Relaxed structures from a DFT study of these cases:
- a Si vacancy with added 3 H near the interface of Si4O5N2 on Si(001)
- a Si vacancy near the interface of Si4O5N2 on Si(001)

They can include metastable forms and reference structures, such as a clean host or a free molecule. Learned potentials proposed many of the starting structures, and made any amorphous part.

A periodic cell (H9N22O54Si153, charge +4, net moment 1 μB), relaxed in r2SCAN:
238
Lattice="11.5491 0 0 0 11.5491 0 -0.5436 -0.5228 28.8671" pbc="T T T"
O 10.908 7.303 0.166
O 0.394 11.35 0.325
O 3.308 11.335 0.36
Si 10.295 11.427 0.486
Si 2.193 3.551 0.634
Si 9.291 3.854 0.571
O 5.167 6.024 0.604
Si 4.587 7.536 0.649
Si 4.954 11.274 0.617
Si 5.202 3.281 0.807
Si 9.46 7.448 0.994
Si 2.281 7.585 1.004
Si 1.842 11.355 1.128
Si 9.554 1.795 1.816
O 5.57 8.09 1.83
Si 5.478 5.236 2.043
Si 1.787 5.524 2.024
Si 9.536 9.581 1.956
Si 5.498 1.473 2.156
Si 9.37 5.523 2.236
Si 1.828 1.84 2.253
Si 5.54 9.666 2.31
Si 1.811 9.404 2.39
Si 7.594 1.721 3.275
Si 11.342 1.861 3.413
Si 7.39 5.602 3.425
Si 11.397 5.554 3.418
Si 7.621 9.66 3.404
Si 3.641 5.542 3.496
Si 11.321 9.468 3.505
Si 3.698 1.722 3.629
Si 3.676 9.565 3.744
Si 7.498 3.652 4.743
Si 7.498 7.612 4.705
Si 7.588 -0.063 4.834
Si 11.359 7.498 4.802
Si 11.358 11.448 4.793
Si 3.696 3.684 4.926
Si 11.373 3.71 4.865
Si 3.701 7.497 4.869
Si 3.649 11.441 5.064
Si 9.407 7.534 6.125
Si 9.474 -0.101 6.208
Si 1.742 3.683 6.235
Si 5.646 3.67 6.216
Si 9.414 3.703 6.166
Si 1.734 7.536 6.173
Si 5.642 7.554 6.177
Si 5.666 11.428 6.233
Si 1.663 -0.11 6.254
Si 5.643 5.627 7.546
Si 9.422 5.636 7.533
Si 1.718 9.472 7.527
Si 5.619 9.473 7.548
Si 9.45 9.471 7.505
Si 1.725 1.786 7.614
Si 5.627 1.774 7.601
Si 9.455 1.803 7.579
Si 1.747 5.632 7.568
Si 3.681 1.76 8.918
Si 3.699 5.639 8.908
Si 7.535 5.636 8.94
Si 11.356 5.642 8.913
Si 3.653 9.491 8.865
Si 7.541 9.47 8.902
Si 11.361 9.482 8.893
Si 7.539 1.774 8.952
Si 11.365 1.786 8.958
Si -0.168 -0.163 10.293
Si 3.665 -0.168 10.265
Si 7.525 -0.171 10.286
Si -0.169 3.713 10.282
Si 3.688 3.687 10.252
Si 7.519 3.708 10.287
Si -0.163 7.588 10.265
Si 3.664 7.594 10.251
Si 7.527 7.569 10.289
Si 5.577 -0.174 11.63
Si 9.45 -0.162 11.643
Si 1.775 3.669 11.621
Si 5.59 3.712 11.64
Si 9.454 3.67 11.619
Si 5.572 7.649 11.628
Si 9.475 7.605 11.627
Si 1.768 -0.177 11.663
Si 1.753 7.562 11.656
Si 9.497 5.634 12.877
Si 5.494 5.703 12.905
Si 5.592 1.744 12.966
Si 1.748 1.756 13.02
Si 9.425 1.753 13.004
Si 1.777 5.586 12.961
Si 1.829 9.47 13.069
Si 5.614 9.53 13.099
Si 9.437 9.5 13.05
Si 7.509 5.802 14.054
Si -0.15 5.438 14.295
Si -0.204 1.675 14.367
Si 7.487 1.745 14.357
Si 3.699 1.787 14.356
Si 3.635 5.709 14.412
Si -0.142 9.429 14.364
Si 3.723 9.435 14.538
Si 7.556 9.651 14.505
Si 7.307 3.875 15.275
Si -0.139 7.396 15.492
Si 7.472 7.587 15.592
Si 3.684 3.728 15.718
Si -0.208 -0.237 15.793
Si 3.746 -0.086 15.785
Si 11.203 3.542 15.788
Si 7.633 0.019 16.033
Si 3.602 7.516 15.965
Si 9.026 3.855 16.745
Si 9.454 7.054 16.692
Si 5.63 4.446 16.834
Si 5.717 6.805 16.946
Si 1.743 0.074 17.011
H 1.713 1.711 17
Si 1.72 3.391 16.962
Si 5.596 0.032 17.265
N 9.269 5.445 17.403
Si 9.672 -0.026 17.473
H 1.602 7.819 17.455
O 8.314 2.767 17.797
O 1.072 8.251 18.173
O 5.402 10.153 18.158
H 10.917 7.853 18.285
N 5.645 1.38 18.424
O 6.072 3.982 18.38
N 9.909 7.654 18.434
O 10.259 1.121 18.524
O 1.963 3.647 18.546
O 6.228 6.99 18.514
H 3.613 8.146 18.461
O 9.486 10.224 18.453
Si 6.914 2.612 18.627
Si 9.705 5.941 18.948
O 3.377 8.678 19.279
Si 1.847 -0.005 19.401
O 11.149 5.426 19.429
Si 9.357 8.991 19.478
Si 4.488 10.041 19.485
N 3.569 -0.077 19.589
Si 1.645 8.463 19.675
Si 4.561 1.361 19.807
Si 7.102 7.025 19.888
Si 10.854 1.343 20.037
N 1.045 1.495 19.965
N 7.785 8.636 19.993
O 7.424 2.294 20.114
Si 1.937 3.035 20.072
N 8.489 5.932 20.099
N 1.242 10.055 20.175
N 3.493 2.528 20.594
O 1.339 7.123 20.561
O 7.517 -0.338 20.774
Si 0.435 5.694 20.808
O 10.41 9.051 20.752
O 5.366 9.623 20.753
O 10.577 0.01 20.899
O 10.159 2.533 20.883
H 6.119 6.796 20.942
O 1.35 4.321 20.954
Si 6.983 9.714 21.064
Si 7.064 1.164 21.243
N 5.379 1.148 21.344
Si -0.113 10.25 21.261
Si 9.012 5.657 21.74
N 10.756 5.894 22.009
H 2.922 0.506 22.083
Si 3.899 1.599 22.106
O 8.62 4.159 22.195
Si 9.265 2.68 22.268
O 8.035 1.621 22.443
O 8.079 6.724 22.506
O 7.277 9.259 22.584
O 0.492 10.43 22.734
Si 7.206 7.808 23.328
O 5.622 7.426 23.361
O 10.198 2.462 23.552
O 3.966 2.044 23.66
Si 10.967 6.179 23.724
H 1.139 4.623 23.813
O 10.824 7.763 24.065
Si 1.003 10.93 24.234
H 7.069 4.367 24.339
N 0.859 5.463 24.306
O 3.22 8.114 24.337
O 2.521 -0.052 24.374
O 9.623 5.553 24.405
O 0.071 0.607 24.691
Si 4.693 7.518 24.692
Si 3.589 1.043 24.939
N 7.834 7.751 24.912
Si 10.472 1.702 24.959
N 7.1 4.96 25.156
N 0.876 9.508 25.155
Si 8.38 6.084 25.314
Si 10.903 8.772 25.349
O 4.919 0.271 25.432
O 4.588 6.034 25.371
O 9.787 9.934 25.408
O 9.186 0.94 25.577
Si 2.197 8.521 25.554
N 5.379 8.624 25.82
O 10.945 2.84 25.985
Si 1.349 5.562 25.97
Si 7.061 8.836 26.035
N 7.274 10.556 26.023
O 3.025 1.957 26.143
Si 5.725 5.153 26.158
O 1.8 7.092 26.208
Si 8.899 11.032 26.226
O 2.475 4.48 26.398
Si 5.943 -0.076 26.659
O 10.865 7.93 26.721
O 2.961 9.393 26.668
N 5.096 3.677 26.788
N 8.873 6.151 26.935
Si 3.403 3.298 27.007
N 0.011 5.275 27.021
Si 4.458 9.106 27.174
O 6.503 1.302 27.304
Si -0.401 3.642 27.362
O 6.288 6.04 27.409
Si 10.456 6.524 27.427
O 7.463 8.382 27.548
O 9.245 11.033 27.819
Si 6.089 2.761 27.91
Si 7.624 6.793 27.937
N 5.104 10.545 27.89
O 0.728 2.829 28.18
O 4.379 7.895 28.224
O 9.915 3.63 28.376
O 7.44 3.459 28.465
H 1.208 7.321 28.523
N 3.194 2.989 28.733

A periodic cell (H9N22O54Si153, charge +4, net moment 1 μB), relaxed in r2SCAN:
238
Lattice="11.5491 0 0 0 11.5491 0 -0.5436 -0.5228 28.8671" pbc="T T T"
O 10.873 7.35 0.08
O 0.41 11.363 0.344
O 3.298 11.335 0.381
Si 9.263 3.813 0.522
Si 10.309 11.393 0.497
O 5.105 6.032 0.617
Si 4.942 11.274 0.64
Si 2.152 3.574 0.74
Si 4.553 7.555 0.671
Si 5.121 3.266 0.843
Si 9.468 7.467 0.994
Si 2.264 7.606 1.061
Si 1.845 11.374 1.17
Si 9.568 1.786 1.808
O 5.59 8.104 1.807
Si 5.469 5.239 2.044
Si 9.57 9.583 1.992
Si 1.819 5.551 2.101
Si 5.5 1.471 2.184
Si 9.434 5.51 2.186
Si 1.848 1.841 2.323
Si 5.567 9.674 2.313
Si 1.835 9.435 2.442
Si 7.613 1.739 3.286
Si 11.348 1.876 3.44
Si 7.434 5.607 3.386
Si 7.644 9.676 3.424
Si 11.418 5.575 3.452
Si 3.687 5.578 3.553
Si 11.35 9.493 3.552
Si 3.728 1.738 3.688
Si 3.722 9.597 3.776
Si 7.547 7.616 4.703
Si 11.396 -0.071 4.83
Si 7.542 3.683 4.75
Si 11.401 7.52 4.834
Si 7.625 -0.038 4.855
Si 11.41 3.728 4.891
Si 3.757 7.536 4.911
Si 3.749 3.712 4.969
Si 3.706 -0.085 5.121
Si 9.452 7.574 6.146
Si 9.517 -0.062 6.236
Si 9.457 3.745 6.19
Si 1.784 7.577 6.204
Si 5.708 7.595 6.208
Si 1.711 -0.067 6.295
Si 5.728 -0.069 6.293
Si 1.786 3.722 6.265
Si 5.707 3.716 6.254
Si 9.515 9.512 7.53
Si 9.521 1.847 7.603
Si 1.812 5.676 7.6
Si 5.718 5.676 7.588
Si 9.489 5.682 7.556
Si 1.779 9.512 7.561
Si 5.703 9.515 7.594
Si 1.789 1.834 7.657
Si 5.712 1.837 7.668
Si -0.126 5.706 8.943
Si 3.765 5.698 8.943
Si -0.122 9.535 8.927
Si 3.722 9.544 8.895
Si 7.633 9.529 8.949
Si 3.746 1.833 8.974
Si 7.645 1.848 9.015
Si -0.123 1.851 8.997
Si 7.619 5.704 8.975
Si -0.095 -0.104 10.324
Si 3.739 -0.112 10.301
Si 7.634 -0.108 10.336
Si -0.09 3.787 10.32
Si 3.766 3.769 10.317
Si 7.67 3.799 10.345
Si -0.084 7.648 10.309
Si 7.645 7.631 10.338
Si 3.743 7.655 10.29
Si 5.669 -0.114 11.645
Si 5.723 3.772 11.641
Si 5.678 7.71 11.634
Si 1.837 -0.101 11.7
Si 9.557 -0.089 11.713
Si 1.83 3.777 11.682
Si 9.595 3.832 11.733
Si 1.833 7.64 11.699
Si 9.584 7.679 11.707
Si 5.697 5.758 12.891
Si 1.823 1.846 13.046
Si 5.697 1.813 12.966
Si 9.532 1.864 13.027
Si 1.86 5.698 13.051
Si 9.728 5.792 13.083
Si 1.878 9.549 13.115
Si 5.726 9.588 13.103
Si 9.549 9.568 13.138
Si 7.668 5.883 14.129
Si 3.798 1.892 14.336
Si 3.829 5.717 14.314
Si 7.592 1.794 14.357
Si -0.123 1.85 14.407
Si 3.821 9.538 14.492
Si -0.053 9.564 14.494
Si 7.64 9.694 14.546
Si 0.092 5.77 14.63
Si 7.403 3.91 15.274
Si 3.87 0.013 15.723
Si 3.806 3.813 15.732
Si 7.599 7.658 15.696
Si -0.172 -0.051 15.833
Si 3.91 7.545 15.786
Si -0.212 3.703 15.863
Si 7.715 0.071 16.037
Si 0.061 7.817 16.075
H 2.7 7.311 16.613
Si 9.108 3.89 16.744
Si 1.859 0.231 16.864
Si 5.759 4.479 16.859
Si 9.528 7.126 16.877
H 1.901 1.858 16.956
Si 1.852 3.511 17.015
Si 5.823 6.829 16.956
Si 5.684 0.107 17.236
N 9.236 5.479 17.436
Si 9.685 -0.073 17.54
O 0.879 8.381 17.491
O 8.419 2.816 17.83
O 5.502 10.23 18.074
N 5.722 1.428 18.427
O 6.186 4.009 18.416
O 9.507 10.09 18.426
Si 7.011 2.622 18.645
O 2.089 3.721 18.622
O 6.12 6.991 18.565
O 10.146 1.064 18.69
N 9.949 7.479 18.726
H 10.97 7.563 18.712
O 3.236 8.958 18.784
Si 1.62 8.739 18.919
Si 9.537 5.76 19.057
Si 1.887 0.07 19.183
Si 4.4 10.004 19.252
N 3.595 -0.026 19.49
O 10.771 4.813 19.531
Si 9.351 8.935 19.564
N 1.052 10.194 19.728
Si 4.612 1.343 19.786
N 1.064 1.502 19.839
O 1.281 7.428 19.827
Si 6.987 6.976 19.922
N 7.77 8.532 20.018
Si 10.92 1.344 20.079
O 7.56 2.195 20.111
Si 2.014 2.94 20.058
N 8.263 5.762 20.157
N 3.545 2.489 20.622
O 5.258 9.528 20.554
H 1.717 7.355 20.681
O 7.473 11.076 20.687
O 10.373 9.159 20.821
Si -0.377 4.33 21.021
H 6.001 6.82 20.987
Si 6.841 9.61 20.982
O 10.667 0.139 21.094
O 10.336 2.719 21.058
O 1.17 3.916 21.097
Si -0.024 10.287 21.11
Si 7.1 1.03 21.177
N 5.432 1.115 21.328
Si 8.687 5.464 21.809
H 3.002 0.391 22.05
Si 3.939 1.517 22.103
N 10.448 5.427 22.085
O 8.272 3.953 22.266
O 8.128 1.356 22.395
Si 9.13 2.599 22.433
O 7.072 9.166 22.527
O 0.782 10.321 22.507
O 7.907 6.605 22.588
Si 7.046 7.758 23.349
O 5.482 7.33 23.398
H 1.465 5.259 23.641
O 3.944 1.977 23.652
O 10.08 2.5 23.689
Si 10.796 6.011 23.73
O 10.645 7.643 23.854
Si 1.022 10.813 24.081
N 0.717 5.368 24.317
O 3.111 8.025 24.341
O 2.491 -0.115 24.394
O -0.017 0.463 24.396
H 6.903 4.337 24.396
O 9.498 5.462 24.525
Si 4.584 7.47 24.742
Si 3.552 0.998 24.947
N 7.709 7.722 24.922
Si 10.519 1.575 24.974
N 0.776 9.384 24.992
N 6.96 4.937 25.205
Si 10.787 8.655 25.159
O 9.697 9.835 25.324
O 4.9 0.257 25.433
Si 8.235 6.054 25.367
O 4.465 6.007 25.457
Si 2.08 8.437 25.549
O 9.24 0.845 25.63
N 5.268 8.623 25.822
O -0.378 2.604 26.014
Si 1.24 5.484 25.98
N 7.231 10.53 26.043
O 2.976 1.908 26.149
Si 6.953 8.816 26.057
Si 5.61 5.132 26.237
O 1.738 7.005 26.234
Si 8.882 10.928 26.232
O 2.367 4.409 26.422
O 10.782 7.769 26.502
O 2.827 9.362 26.639
Si 5.907 -0.083 26.678
N 5.008 3.644 26.833
Si 3.321 3.248 27.039
N -0.127 5.171 26.972
N 8.739 6.125 26.975
Si 4.334 9.123 27.17
O 6.47 1.296 27.328
Si -0.46 3.523 27.347
Si 10.353 6.459 27.365
O 6.188 6.033 27.467
O 7.352 8.367 27.569
O 9.267 10.88 27.812
N 5.023 10.548 27.876
Si 6.006 2.734 27.963
Si 7.527 6.791 27.998
O 9.687 3.421 28.099
O 4.277 7.917 28.227
O 0.572 2.861 28.382
O 7.298 3.472 28.598
H 1.169 7.31 28.581
N 3.108 2.957 28.759

A periodic cell (H9N22O54Si153, charge +4, net moment 1 μB), relaxed in r2SCAN:
238
Lattice="11.5491 0 0 0 11.5491 0 -0.5436 -0.5228 28.8671" pbc="T T T"
O 10.919 7.297 0.128
O 0.423 11.36 0.34
O 3.324 11.336 0.373
Si 9.303 3.83 0.53
Si 10.323 11.416 0.507
O 5.169 6.032 0.618
Si 4.968 11.277 0.635
Si 2.185 3.57 0.693
Si 4.599 7.548 0.667
Si 5.172 3.28 0.829
Si 9.489 7.453 0.991
Si 2.301 7.598 1.035
Si 1.865 11.368 1.155
Si 9.586 1.797 1.817
O 5.605 8.102 1.828
Si 9.58 9.578 1.975
Si 5.499 5.239 2.051
Si 1.826 5.543 2.069
Si 5.518 1.477 2.174
Si 9.429 5.51 2.203
Si 1.863 1.845 2.293
Si 5.578 9.675 2.319
Si 1.851 9.423 2.42
Si 7.625 1.735 3.285
Si 11.369 1.873 3.432
Si 7.442 5.599 3.409
Si 11.43 5.569 3.438
Si 7.66 9.668 3.42
Si 3.69 5.562 3.534
Si 11.362 9.479 3.531
Si 3.736 1.732 3.669
Si 3.726 9.585 3.77
Si 7.549 7.611 4.707
Si 11.403 -0.085 4.811
Si 7.631 -0.049 4.85
Si 7.543 3.667 4.757
Si 11.403 7.51 4.822
Si 11.416 3.723 4.881
Si 3.755 7.52 4.9
Si 3.749 3.701 4.96
Si 3.704 -0.092 5.106
Si 9.455 7.553 6.141
Si 9.524 -0.081 6.224
Si 9.461 3.725 6.185
Si 1.781 7.556 6.195
Si 5.703 7.575 6.203
Si 1.709 -0.088 6.281
Si 5.726 -0.09 6.282
Si 1.786 3.705 6.258
Si 5.704 3.693 6.254
Si 9.51 9.492 7.519
Si 1.777 1.811 7.642
Si 9.519 1.824 7.594
Si 1.799 5.656 7.594
Si 5.709 5.655 7.584
Si 9.481 5.66 7.552
Si 1.768 9.492 7.55
Si 5.692 9.494 7.587
Si 5.704 1.808 7.665
Si -0.139 5.675 8.943
Si 3.751 5.67 8.934
Si -0.134 9.505 8.92
Si 3.707 9.515 8.884
Si 7.626 9.499 8.938
Si -0.131 1.819 8.991
Si 3.728 1.798 8.958
Si 7.642 1.812 9.009
Si 7.609 5.673 8.974
Si -0.114 -0.137 10.32
Si 3.715 -0.144 10.288
Si 7.629 -0.147 10.334
Si -0.113 3.75 10.318
Si 3.74 3.732 10.297
Si 7.65 3.76 10.34
Si -0.107 7.619 10.305
Si 3.721 7.625 10.281
Si 7.632 7.603 10.333
Si 5.649 -0.152 11.619
Si 5.688 3.724 11.62
Si 5.656 7.683 11.617
Si 1.813 -0.149 11.693
Si 9.549 -0.148 11.728
Si 1.81 3.741 11.673
Si 9.572 3.777 11.735
Si 1.808 7.604 11.691
Si 9.567 7.639 11.715
Si 5.665 5.715 12.849
Si 5.667 1.764 12.95
Si 1.788 1.802 13.028
Si 9.484 1.807 13.039
Si 1.82 5.66 13.046
Si 9.7 5.737 13.077
Si 1.855 9.503 13.116
Si 5.707 9.563 13.084
Si 9.553 9.511 13.173
Si 7.621 5.821 14.086
Si 3.76 1.814 14.315
Si 3.803 5.714 14.279
Si 7.532 1.733 14.374
Si -0.151 1.778 14.397
Si -0.031 9.464 14.55
Si 3.804 9.503 14.475
Si 7.605 9.66 14.532
Si 0.061 5.71 14.639
Si 7.342 3.864 15.256
Si 3.773 3.777 15.642
Si 7.571 7.599 15.616
Si 3.799 -0.045 15.745
Si -0.227 -0.12 15.828
Si 11.207 3.636 15.848
Si 3.916 7.525 15.782
Si 7.626 0.012 16.064
Si 0.05 7.694 16.152
H 2.699 7.327 16.606
Si 1.773 3.39 16.799
Si 8.99 3.873 16.793
Si 5.69 4.47 16.823
Si 1.78 0.129 16.904
Si 9.463 7.153 16.864
H 1.85 1.795 17.014
Si 5.838 6.819 16.957
Si 5.576 0.003 17.293
N 9.187 5.461 17.398
Si 9.619 -0.06 17.519
O 0.894 8.078 17.667
O 8.263 2.795 17.851
O 5.294 10.126 18.119
O 5.991 3.95 18.387
N 5.606 1.34 18.469
O 2.243 3.684 18.539
N 9.682 7.591 18.549
O 9.411 10.192 18.482
O 10.15 1.103 18.58
H 3.129 4.095 18.556
O 6.179 6.97 18.553
Si 6.858 2.595 18.668
Si 9.533 5.95 18.97
Si 1.512 8.565 19.073
O 3.144 8.727 19.099
Si 1.785 0.003 19.248
O 10.977 5.292 19.393
Si 4.291 9.9 19.389
Si 9.282 8.926 19.499
N 3.475 -0.117 19.587
Si 4.516 1.255 19.84
N 0.989 10.062 19.796
N 0.976 1.528 19.851
Si 7.029 7.015 19.938
Si 10.779 1.346 20.061
Si 1.916 2.943 20.133
N 8.339 5.825 20.147
N 7.7 8.614 20.062
O 7.351 2.281 20.164
O 1.253 7.091 20.281
N 3.466 2.491 20.628
O 5.22 9.551 20.667
Si 0.225 5.527 20.752
O 10.315 9.05 20.801
O 7.408 11.169 20.77
O 10.116 2.543 20.925
O 1.28 4.273 20.888
O 10.592 0.042 20.979
H 6.022 6.783 20.972
H 1.932 7.229 20.967
Si 6.823 9.68 21.052
Si -0.136 10.211 21.143
Si 7.007 1.116 21.268
N 5.32 1.085 21.386
Si 8.881 5.603 21.763
N 10.667 5.826 21.997
H 2.843 0.506 22.102
Si 3.86 1.558 22.149
Si 9.2 2.649 22.309
O 8.523 4.115 22.267
O 8.003 1.553 22.46
O 8.027 6.726 22.528
O 0.682 10.325 22.543
O 7.089 9.255 22.597
Si 7.128 7.803 23.336
O 5.568 7.339 23.39
O 10.143 2.481 23.59
O 3.926 2.029 23.689
Si 10.908 6.149 23.718
H 0.953 4.502 23.872
O 10.784 7.739 24.003
Si 1.026 10.857 24.097
N 0.813 5.425 24.271
O 3.195 8.086 24.327
O 2.516 -0.089 24.375
O 0.021 0.514 24.448
H 7.008 4.367 24.359
O 9.568 5.54 24.407
Si 4.66 7.493 24.724
Si 10.516 1.639 24.928
N 7.79 7.756 24.91
Si 3.567 1.012 24.967
N 0.853 9.467 25.065
N 7.048 4.965 25.172
Si 8.327 6.088 25.319
Si 10.879 8.743 25.299
O 4.915 0.264 25.438
O 4.536 6.03 25.439
O 9.766 9.901 25.4
Si 2.163 8.492 25.535
O 9.25 0.91 25.62
N 5.346 8.632 25.82
Si 1.313 5.523 25.948
O -0.412 2.714 25.953
Si 7.03 8.84 26.043
N 7.271 10.559 26.038
O 3.004 1.918 26.177
Si 5.69 5.147 26.2
O 1.766 7.053 26.17
Si 8.908 11.003 26.249
O 2.431 4.432 26.377
Si 5.939 -0.073 26.672
O 10.866 7.878 26.655
O 2.914 9.364 26.66
N 5.066 3.666 26.809
N 8.841 6.154 26.93
Si 3.375 3.277 27.026
N -0.032 5.22 26.984
Si 4.42 9.114 27.176
O 6.497 1.307 27.317
Si -0.405 3.573 27.327
O 6.272 6.035 27.439
Si 10.437 6.492 27.396
O 7.433 8.381 27.554
O 9.263 10.979 27.836
Si 6.056 2.753 27.942
N 5.081 10.549 27.886
Si 7.61 6.797 27.955
O 9.793 3.499 28.171
O 4.361 7.905 28.229
O 0.663 2.843 28.285
O 7.37 3.472 28.55
H 1.221 7.311 28.551
N 3.163 2.994 28.75

A periodic cell (H9N22O54Si153, charge +4, net moment 1 μB), relaxed in r2SCAN:
238
Lattice="11.5491 0 0 0 11.5491 0 -0.5436 -0.5228 28.8671" pbc="T T T"
O 10.879 7.302 0.128
O 0.389 11.353 0.336
O 3.287 11.326 0.372
Si 9.262 3.818 0.486
Si 10.289 11.414 0.49
O 5.103 6.021 0.604
Si 4.558 7.546 0.649
Si 4.933 11.27 0.615
Si 2.131 3.56 0.69
Si 5.107 3.26 0.814
Si 9.451 7.46 0.989
Si 2.262 7.592 1.027
Si 1.829 11.361 1.149
Si 9.557 1.797 1.804
O 5.585 8.094 1.797
Si 5.455 5.225 2.029
Si 9.548 9.581 1.978
Si 1.801 5.537 2.071
Si 5.489 1.466 2.162
Si 9.409 5.498 2.175
Si 1.829 1.835 2.296
Si 5.551 9.662 2.301
Si 1.817 9.413 2.417
Si 7.598 1.731 3.269
Si 11.337 1.87 3.425
Si 7.416 5.586 3.376
Si 11.4 5.564 3.426
Si 7.628 9.666 3.413
Si 3.664 5.556 3.528
Si 11.331 9.484 3.529
Si 3.711 1.723 3.658
Si 3.698 9.574 3.756
Si 7.527 3.665 4.741
Si 7.533 7.598 4.688
Si 7.612 -0.05 4.841
Si 11.383 -0.086 4.814
Si 11.387 7.506 4.815
Si 11.397 3.719 4.877
Si 3.742 7.51 4.894
Si 3.732 3.691 4.95
Si 3.69 11.443 5.095
Si 9.435 7.557 6.13
Si 9.5 -0.076 6.222
Si 1.772 3.704 6.247
Si 5.689 3.692 6.235
Si 9.444 3.725 6.173
Si 1.767 7.559 6.186
Si 5.693 7.572 6.191
Si 1.694 -0.085 6.274
Si 5.71 -0.087 6.27
Si 9.48 5.658 7.539
Si 1.77 9.494 7.543
Si 9.503 9.495 7.514
Si 1.778 1.812 7.636
Si 5.698 1.811 7.649
Si 9.513 1.829 7.592
Si 5.704 5.648 7.568
Si 1.801 5.653 7.581
Si 5.69 9.495 7.571
Si 3.733 1.806 8.949
Si -0.138 5.681 8.927
Si 3.753 5.673 8.921
Si -0.138 9.516 8.91
Si 3.712 9.524 8.874
Si 7.613 9.512 8.932
Si -0.132 1.827 8.982
Si 7.627 1.826 8.999
Si 7.605 5.668 8.953
Si -0.096 -0.126 10.311
Si 3.736 -0.135 10.281
Si 7.635 -0.127 10.325
Si 3.752 3.737 10.288
Si -0.095 3.76 10.305
Si 7.655 3.765 10.339
Si -0.092 7.622 10.286
Si 3.732 7.63 10.261
Si 7.634 7.597 10.299
Si 5.661 -0.119 11.629
Si 5.69 3.742 11.628
Si 5.668 7.685 11.597
Si 1.837 -0.131 11.683
Si 9.557 -0.126 11.708
Si 1.828 3.746 11.663
Si 9.585 3.776 11.72
Si 1.825 7.618 11.675
Si 9.56 7.639 11.671
Si 5.662 5.739 12.86
Si 1.823 1.815 13.027
Si 5.674 1.797 12.977
Si 9.541 1.816 13.043
Si 1.847 5.672 13.016
Si 9.71 5.744 13.037
Si 1.882 9.517 13.095
Si 9.559 9.51 13.111
Si 5.755 9.559 13.052
Si 7.637 5.84 14.07
Si 3.79 5.759 14.325
Si -0.09 1.754 14.422
Si 7.578 1.773 14.357
Si 3.766 1.879 14.362
Si 3.853 9.57 14.443
Si -0.053 9.483 14.472
Si 7.643 9.668 14.52
Si 0.06 5.696 14.567
Si 7.416 3.899 15.273
Si 7.625 7.6 15.615
Si 3.839 -0.008 15.736
Si 3.79 3.851 15.707
Si 3.994 7.607 15.74
Si -0.144 -0.161 15.823
Si -0.222 3.649 15.816
Si 7.695 0.048 16.023
Si 0.095 7.675 16.009
Si 9.114 3.852 16.769
Si 5.751 4.488 16.833
Si 9.551 7.127 16.85
Si 1.845 3.385 16.925
Si 5.859 6.835 16.944
Si 1.869 11.164 16.908
Si 5.654 0.081 17.244
H 2.004 1.96 17.288
N 9.383 5.418 17.435
O 1.029 7.95 17.427
Si 9.682 -0.079 17.487
O 8.362 2.797 17.825
O 5.461 10.222 18.096
Si 1.74 9.227 18.218
N 5.673 1.425 18.412
O 6.134 4.013 18.392
O 9.421 10.164 18.425
O 6.247 6.994 18.524
N 9.751 7.576 18.538
O 10.176 1.075 18.567
Si 6.954 2.623 18.648
O 1.996 3.963 18.713
H 2.624 4.698 18.822
H 0.08 5.008 18.826
O 3.248 8.851 18.832
Si 9.546 5.976 19.001
Si 1.838 0.12 19.133
Si 4.361 9.971 19.286
N 3.546 -0.037 19.503
Si 9.352 8.927 19.482
O 11.065 5.276 19.573
N 1.036 10.169 19.589
Si 4.565 1.325 19.774
N 0.997 1.552 19.799
Si 7.062 7.021 19.923
Si 10.816 1.311 20.046
O 7.444 2.248 20.133
N 7.773 8.591 20.065
Si 1.907 2.92 20.197
N 8.362 5.803 20.157
N 3.493 2.521 20.596
O 5.246 9.545 20.586
O 10.424 9.037 20.73
O 7.43 11.136 20.74
O 10.116 2.496 20.916
O 1.369 6.568 20.891
H 6.04 6.785 20.941
O 10.678 0.004 20.96
Si 6.835 9.653 21.012
Si 0.012 10.184 20.997
Si 0.313 5.375 21.122
Si 7.046 1.086 21.226
O 1.121 3.958 21.175
N 5.364 1.131 21.328
H 1.978 6.849 21.582
Si 8.801 5.508 21.797
H 2.899 0.477 22.04
Si 3.894 1.551 22.094
N 10.533 5.677 22.099
O 8.411 4.015 22.248
Si 9.189 2.592 22.289
O 8.03 1.463 22.447
O 0.794 10.283 22.436
O 7.948 6.632 22.56
O 7.051 9.199 22.563
Si 7.071 7.762 23.324
O 5.51 7.304 23.387
O 3.925 2.006 23.647
O 10.124 2.49 23.587
Si 10.796 6.078 23.778
H 0.765 4.386 23.975
O 10.697 7.673 24.025
Si 1.017 10.819 23.998
O 2.489 -0.106 24.341
N 0.728 5.357 24.282
O 3.144 8.061 24.304
O -0.017 0.464 24.351
H 6.952 4.324 24.417
O 9.481 5.467 24.493
Si 4.606 7.481 24.717
Si 3.536 1.002 24.918
Si 10.516 1.601 24.888
N 7.723 7.735 24.909
N 0.801 9.44 24.995
N 6.97 4.952 25.209
Si 10.831 8.719 25.281
O 4.879 0.259 25.421
Si 8.243 6.074 25.353
O 9.714 9.87 25.394
O 4.467 6.036 25.468
Si 2.103 8.472 25.498
O 9.251 0.888 25.604
N 5.289 8.636 25.802
O -0.387 2.658 25.932
Si 1.249 5.5 25.947
Si 6.974 8.838 26.03
N 7.232 10.557 26.027
O 2.965 1.911 26.13
O 1.702 7.033 26.137
Si 5.617 5.151 26.226
Si 8.874 10.989 26.23
O 2.365 4.416 26.395
O 2.845 9.345 26.633
Si 5.897 -0.075 26.652
O 10.828 7.871 26.655
N 5.003 3.661 26.82
Si 3.317 3.252 27.007
N -0.103 5.198 26.983
N 8.774 6.165 26.96
Si 4.354 9.115 27.149
O 6.455 1.304 27.308
Si -0.464 3.539 27.295
Si 10.382 6.489 27.394
O 6.208 6.04 27.464
O 7.361 8.391 27.553
O 9.225 10.967 27.824
Si 5.998 2.742 27.937
N 5.024 10.548 27.863
Si 7.544 6.815 27.971
O 9.688 3.425 28.067
O 4.297 7.913 28.215
O 0.563 2.844 28.324
H 1.179 7.297 28.542
O 7.292 3.471 28.581
N 3.097 2.955 28.733
